Computed values

compound & space group & case & functional & remark & result \\
\hline
cubic Ba2MgBiO6 & Fm-3m & - & MVS & - & density of electronic states g(E) within roughly 0.4 eV on either side of the Fermi level 0.697 states/eV per atom \\
trigonal Ge2BiInTe5 & P3m1 & gallium on the indium site, on 1 of 4 sublattice sites & HSE06 & - & density of electronic states g(E) within roughly 0.4 eV on either side of the Fermi level 0.216 states/eV per atom \\
triclinic AuSe6Br2 & P-1 & neutral gold interstitial, 27-atom simulation cell & EV93 & doubtful: the average over energy may be far from the value at the Fermi level itself, and can even change the other way & density of electronic states g(E) within roughly 0.4 eV on either side of the Fermi level 0.251 states/eV per atom \\
tetragonal ordered YCu2Ga0.5Al1.5 & P-4m2 & neutral gallium-on-yttrium antisite defect, 30-atom simulation cell & optPBE-vdW & - & density of electronic states g(E) within roughly 0.4 eV on either side of the Fermi level 0.448 states/eV per atom \\
monoclinic Ca2ScMoO6 & C2/m & - & HSE06 & - & density of electronic states g(E) within roughly 0.4 eV on either side of the Fermi level 0.006 states/eV per atom; largest atomic spin magnetic moment 0.601 Bohr magnetons \\
rhombohedral Al2MoW4 & R-3m & - & HSEsol & - & density of electronic states g(E) within roughly 0.4 eV on either side of the Fermi level 0.484 states/eV per atom; formation energy referenced to the R-3m phases of Al2W5 and Al2Mo5 -30.57 meV/atom \\
C11b Cr2Al & I4/mmm & beryllium on the aluminum site, x_Be = 20% & r²SCAN & - & density of electronic states g(E) within roughly 0.4 eV on either side of the Fermi level 0.721 states/eV per atom \\
trigonal PtSeTe & P3m1 & neutral platinum interstitial, 45-atom simulation cell & HSE06+D3(BJ) & - & density of electronic states g(E) within roughly 0.4 eV on either side of the Fermi level 0.297 states/eV per atom \\
orthorhombic VNi & Pnma & - & HSE06 & - & density of electronic states g(E) within roughly 0.4 eV on either side of the Fermi level 0.573 states/eV per atom \\
Hf2Zr2Al3 & Cmmm & neutral Hf vacancy, 28-atom cell & HSE06 & - & density of electronic states g(E) within roughly 0.4 eV on either side of the Fermi level 0.527 states/eV per atom \\
orthorhombic Zr3Ti2NbSn2Pb & Amm2 & - & HSE06 & - & density of electronic states g(E) within roughly 0.4 eV on either side of the Fermi level 0.405 states/eV per atom; formation energy referenced to the P-62m phases of Zr3Ti3Sn2Pb and Zr3Nb3Sn2Pb -25.14 meV/atom \\
Zr3AlC2 MAX phase & - & titanium on the aluminum site, on 1 of 6 sublattice sites & PBEsol & - & density of electronic states g(E) within roughly 0.4 eV on either side of the Fermi level 0.396 states/eV per atom \\
tetragonal Pd12CuSb3 & P4/mmm & - & BEEF-vdW & - & density of electronic states g(E) within roughly 0.4 eV on either side of the Fermi level 0.529 states/eV per atom \\
Ba2AgZn3Sn4 & P-4m2 & neutral Ba interstitial, 30-atom cell & HSE06 & - & density of electronic states g(E) within roughly 0.4 eV on either side of the Fermi level 0.259 states/eV per atom \\
tetragonal SrNiGe3 & I4mm & iron on the nickel site, on 1 of 5 sublattice sites & HISS & doubtful: the cell isn't fully relaxed & density of electronic states g(E) within roughly 0.4 eV on either side of the Fermi level 0.259 states/eV per atom \\
B2 TiRu & Pm-3m & Na substituting for Ti, 6.25% Na & r²SCAN & - & density of electronic states g(E) within roughly 0.4 eV on either side of the Fermi level 0.289 states/eV per atom \\
tetragonal Ta3Mo2 & I4/mmm & - & OFR2 & - & density of electronic states g(E) within roughly 0.4 eV on either side of the Fermi level 0.895 states/eV per atom \\
tetragonal V3W5 & P4/mmm & - & HSE06 & - & density of electronic states g(E) within roughly 0.4 eV on either side of the Fermi level 0.509 states/eV per atom \\
tetragonal LaPd4Se2 & P42/mnm & potassium on the lanthanum site, on 1 of 4 sublattice sites & optB88-vdW & - & density of electronic states g(E) within roughly 0.4 eV on either side of the Fermi level 0.569 states/eV per atom \\
Ti4AuC2As & P-6m2 & - & HSE06 & - & density of electronic states g(E) within roughly 0.4 eV on either side of the Fermi level 0.492 states/eV per atom \\
Ba2PtCu & R3m & Zr substituting for Ba (site 1 of 2), 1 in 14 & PBEsol & - & density of electronic states g(E) within roughly 0.4 eV on either side of the Fermi level 0.768 states/eV per atom \\
In5Sn & R32 & neutral Sn vacancy, 24-atom cell & r²SCAN & doubtful & density of electronic states g(E) within roughly 0.4 eV on either side of the Fermi level 0.466 states/eV per atom \\
YMoO3 & Pnma & - & LDA & not the ground state & density of electronic states g(E) within roughly 0.4 eV on either side of the Fermi level 0.656 states/eV per atom; spin polarisation near the Fermi level 11.64 %; largest atomic spin magnetic moment 0.692 Bohr magnetons \\
tetragonal Mg3La4Ag & P4/mmm & neutral silver vacancy defect, 32-atom simulation cell & HSE06 & - & density of electronic states g(E) within roughly 0.4 eV on either side of the Fermi level 0.874 states/eV per atom \\
tetragonal Ba2AuCu3As4 & P-4m2 & - & HSE06 & - & density of electronic states g(E) within roughly 0.4 eV on either side of the Fermi level 0.309 states/eV per atom \\
HfZr15S8 & P3m1 & - & HISS & - & density of electronic states g(E) within roughly 0.4 eV on either side of the Fermi level 0.322 states/eV per atom \\
hexagonal Ti2ZnN & P63/mmc & tantalum on the titanium site, on 1 of 16 sublattice sites & PBEsol & - & density of electronic states g(E) within roughly 0.4 eV on either side of the Fermi level 0.533 states/eV per atom \\
tetragonal MoIr2 & I41/amd & - & r²SCAN & - & density of electronic states g(E) within roughly 0.4 eV on either side of the Fermi level 0.676 states/eV per atom \\
monoclinic Ga4AlBN4BiSb & Cm & - & vdW-DF3-opt2 & - & density of electronic states g(E) within roughly 0.4 eV on either side of the Fermi level 0.224 states/eV per atom \\
cubic Cr4AgZnSe8 & F-43m & - & PBEsol & - & density of electronic states g(E) within roughly 0.4 eV on either side of the Fermi level 0.315 states/eV per atom; spin polarisation near the Fermi level 74.28 %; largest atomic spin magnetic moment 2.809 Bohr magnetons \\
orthorhombic Mg2PdGa8 & Cmmm & lead on the gallium site (site 1 of 3), on 1 of 24 sublattice sites & r²SCAN & doubtful: it relaxed to a cell whose proportions differ from the given one's by over 8% & density of electronic states g(E) within roughly 0.4 eV on either side of the Fermi level 0.311 states/eV per atom \\
cubic RhCoZnGa & F-43m & lead on the gallium site, on 1 of 8 sublattice sites & PBEsol & - & density of electronic states g(E) within roughly 0.4 eV on either side of the Fermi level 0.571 states/eV per atom \\